Computed values

cubic pyrochlore Sc2Ge2O7, carriers: electrons by HSE06 => HSE06 conduction-band effective mass in the light-mass direction 1.96 m0, largest principal electron effective mass (HSE06) 1.96 m0, assured electron density-of-states effective mass (HSE06) 5.89 m0, HSE06 conduction-band complexity factor 5.2, assured HSE06 conduction-band complexity factor 5.2, smallest HSE06-calculated vertical energy difference between the electron band and the next band near the CB edge 0.00 eV
barium gallium oxide BaGa4O7 [No. 176], carriers: electrons by HSE06 => HSE06 conduction-band effective mass in the light-mass direction 0.32 m0, largest principal electron effective mass (HSE06) 0.35 m0, assured electron density-of-states effective mass (HSE06) 0.32 m0, HSE06 conduction-band complexity factor 1, assured HSE06 conduction-band complexity factor 1, smallest HSE06-calculated vertical energy difference between the electron band and the next band near the CB edge 0.98 eV
ZnGa4SnSi3O15 [No. 11], carriers: electrons by HSE06 => HSE06 conduction-band effective mass in the light-mass direction 0.36 m0, largest principal electron effective mass (HSE06) 0.54 m0, assured electron density-of-states effective mass (HSE06) 0.45 m0, HSE06 conduction-band complexity factor 1, assured HSE06 conduction-band complexity factor 1, smallest HSE06-calculated vertical energy difference between the electron band and the next band near the CB edge 1.25 eV
Sr2(AsO4)Cl [Pbcm], carriers: electrons by HSE06 => HSE06 conduction-band effective mass in the light-mass direction 0.45 m0, largest principal electron effective mass (HSE06) 0.47 m0, assured electron density-of-states effective mass (HSE06) 0.45 m0, HSE06 conduction-band complexity factor 1, assured HSE06 conduction-band complexity factor 1, smallest HSE06-calculated vertical energy difference between the electron band and the next band near the CB edge 1.08 eV